First-principles data

Crystal, Method, Remark, Transition-state Ti–Cl bond length for the bond being broken [Å], Forming Cl-Al bond distance at the TS [Å], "ν_imag of the transition state (magnitude, slab frozen) [cm-1]", net Bader charge on the adsorbate in the activated complex [e], ΔZPE‡ (forward) [eV]
reaction Ti(N(CH3)2)2Cl2* + Al(N(CH3)2)2* → Al(N(CH3)2)2Cl* + Ti(N(CH3)2)2Cl* on Al-terminated γ-TiAl(110), rev-vdW-DF2, "close to its periodic image, so may depend on the cell's size", 3.64, 3.49, 71, -2.69, -0.03